DFT results

Q: What does r2SCAN+rVV10 give for Fe5Al3B2 in P4/mbm?
A: The D(E) averaged from about 0.4 eV below to about 0.4 eV above EF is 0.620 states/eV per atom, the spin polarization near the Fermi level is -31.62 % and the highest spin magnetic moment among all atomic sites is 1.653 Bohr magnetons.

Q: What does GGA-PBEsol give for RbZnP in P63/mmc?
A: The stiffness matrix element C13 is 10.27 GPa, the stiffness matrix element C33 is 57.22 GPa, the stiffness matrix element C44 is 17.06 GPa, the Poisson's ratio (Voigt–Reuss–Hill average) is 0.218, the longitudinal acoustic velocity (polycrystalline average) is 4.401 km s⁻¹ and the transverse sound velocity vt of the polycrystalline aggregate is 2.642 km s⁻¹.

Task: estimate the GGA-PBEsol result for a neutral gallium interstitial in AlGa5Y in P4/mmm (28 atoms per supercell, pure elements as reference).
Answer: ΔEf -0.34 eV

Q: What does HSE give for a neutral gallium-on-boron antisite in Ga4BAs5 in R3m (70 atoms per supercell, pure elements as reference) (remark: doubtful: it includes the strain energy of another functional's geometry)?
A: The ΔEf is -2.33 eV.

Q: What does DFT-LDA give for CaC6 in P63/mmc?
A: The D(E) averaged from about 0.4 eV below to about 0.4 eV above EF is 0.217 states/eV per atom.

Task: estimate the HSE12s result for a (11-20)-oriented surface of BiSnPt2 in P-6m2 (6.4 Å thick).
Answer: D(E) averaged from about 0.2 eV below to about 0.2 eV above EF 0.434 states/eV per atom

Q: What does r2SCAN-L give for B2CV6 in R-3?
A: The V/N is 11.2 Å3/atom.

Q: What does HSE give for W2Mo3Al2 in R-3m?
A: The theoretical VBM–CBM gap is 0.00 eV.

Task: estimate the SevenNet-l3i5 (machine-learned potential) result for Cd4SiGe3P4As4 in P1.
Answer: Voigt–Reuss–Hill shear modulus 21.79 GPa, Hill-averaged Young's modulus 58.19 GPa, largest normal-mode wavenumber at the simulation cell's Brillouin-zone center 416.0 cm-1, excess enthalpy over a mechanical mixture of Cc CdSiPAs and Cc CdGePAs -1.207 meV per atom, Poisson's ratio (Voigt–Reuss–Hill average) 0.335 and longitudinal acoustic velocity (polycrystalline average) 4.298 km s⁻¹

Task: estimate the r²SCAN result for a (100)-oriented surface of WTa4C5 in C2/m (13.5 Å thick).
Answer: workfunction 4.25 eV

Task: estimate the RS-DDH result for a neutral vacant iodine site in LaK2O6I in Fm-3m (40-atom supercell).
Answer: theoretical width of the largest electronic gap close to EF 1.843 eV, M_tot per cell 1 Bohr magnetons and highest spin magnetic moment among all atomic sites 0.091 Bohr magnetons

Task: estimate the GGA-PBEsol result for a slab cut parallel to the (001) plane of LaCaSi2 (about 13 Å thick, orientation given in the ordered crystal's axes, with tin in place of the outermost silicon).
Answer: D(E) averaged from about 0.2 eV below to about 0.2 eV above EF 0.500 states/eV per atom

Task: estimate the HSE result for a slab cut parallel to the (010) plane of BiRh6Mg5 (approx. thickness: 13 Å, orientation: {110} (parent cubic basis), substitution: Li for outermost Mg).
Answer: theoretical VBM–CBM gap 0.00 eV

Q: What does PET-OMat-S (machine-learned potential) give for a neutral Ir-on-Ni antisite in W2Ir9Ni in P4/mmm (48-atom cell, from the pure elements)?
A: The ΔEf is 0.13 eV.

Task: estimate the DFT-LDA result for PtK2TeSe in C2/m (remark: doubtful: it includes the strain energy of another functional's geometry).
Answer: heat of formation -0.83 eV per atom

Q: What does HSE give for K5SrNa2Ag4As4 in P1 (middle pair) (remark: doubtful: it includes the strain energy of another functional's geometry)?
A: The defect pairing energy (negative when pairing is favourable) is -0.038 eV.